Simulation summary

We ran r²SCAN on orthorhombic Ag2 La1 Zn5 in Immm, No. 71 and found that its width of the hyperbolic region is 0.00 eV and its avg. Im ε_inter for λ from 800 to 2500 nm is 44.

When HfTa4Mo in C2/m is calculated with r²SCAN, the width of the hyperbolic region is 0.00 eV and the avg. Im ε_inter for λ from 800 to 2500 nm is 35.

We ran r²SCAN on Zr4In in Imma and found that its width of the hyperbolic region is 0.00 eV and its avg. Im ε_inter for λ from 800 to 2500 nm is 49.

We ran r²SCAN on tetragonal Al8 Co1 Hf2 in P4/mmm, No. 123 and found that its width of the hyperbolic region is 0.00 eV and its avg. Im ε_inter for λ from 800 to 2500 nm is 33.

When LaAu2Ga3 in C2/m is calculated with r²SCAN, the width of the hyperbolic region is 0.00 eV and the avg. Im ε_inter for λ from 800 to 2500 nm is 42.

When monoclinic Mg1 Sr2 Zn2 in C2/c, No. 15 is calculated with r²SCAN, the width of the hyperbolic region is 0.00 eV and the avg. Im ε_inter for λ from 800 to 2500 nm is 45.

We ran r²SCAN on tetragonal Au1 Rh1 Sr4 in P4/mmm, No. 123 and found that its width of the hyperbolic region is 0.00 eV and its avg. Im ε_inter for λ from 800 to 2500 nm is 29.

We ran r²SCAN+rVV10 on rhombohedral Ba1 Se2 Y1 in R-3m, No. 166 and found that its width of the hyperbolic region is 0.00 eV and its avg. Im ε_inter for λ from 800 to 2500 nm is 2.4.